formula & symmetry & functional & result \\
\hline
GaAl2InN4 & I-42m & GGA-PBEsol & ρ 5.182 g/cm3; average distance from each atom to its closest neighbor 1.944 angstrom; cell parameter a 4.568 angstrom; unit-cell edge length c 9.046 angstrom; mean distance between the indium site and the 4 closest atoms 2.132 angstrom \\
TiZr2NbN4 & P4/mmm, tetragonal & GGA-PBEsol & heat of formation -1.70 eV atom⁻¹ \\
Al2Ni & P-3m1, trigonal & GGA-PBEsol & cell parameter a 2.780 angstrom; unit-cell edge length c 6.052 angstrom; ρ 4.618 g/cm3; average distance from each atom to its closest neighbor 2.452 angstrom \\
Na3K5S4 & P-43m, cubic & GGA-PBEsol & ρ 1.844 g/cm3; average distance from each atom to its closest neighbor 3.039 angstrom; cell parameter a 7.071 angstrom; average distance from Na to its 4 nearest neighbors 3.039 angstrom; average distance from K to its 4 nearest neighbors 3.076 angstrom \\